## Zr-site Pt in amorphous ZrB2, averaged over the different sites
DFT-r2SCAN results
remark: not checked against measurements; a learned potential made the glass; some hops differ from the host atom's; sites were chosen for an easy hop of the host's atom
E_bind to an adjacent Zr vacancy (> 0 for attraction): 0.40 eV